DFT results

crystal, space group, system, method, result
C6N4, "Pm-3m, no. 221", -, HSE06+D3(BJ), theoretical band gap 4.67 eV
Ni2CuSn2, "P3m1, no. 156", cell parameters taken from Ni2AuSn2, OFR2, density of states within about 0.2 eV of the Fermi level 0.374 states/eV per atom